DFT results

With ωB97M-V//ωB97X-D3(BJ), we obtain for the electron-induced dipolar dissociation of gaseous TaCl₄(NC₄H₈) into Cl⁻ and TaCl₃(NC₄H₈)⁺ (ligand: pyrrolidino) (remark: not checked against measurements) a 0 K thermochemical limit for the reaction of 6.58 eV.

Calculations on the gas-phase dissociative electron attachment e⁻ + V(SiH3)3 → V(SiH3)2 + SiH3⁻ with CCSD(T)//ωB97X-D3(BJ) (remark: not checked against measurements; some of this molecule's thresholds have a large triples correction) yield a 0 K thermochemical limit for the reaction of 0.39 eV.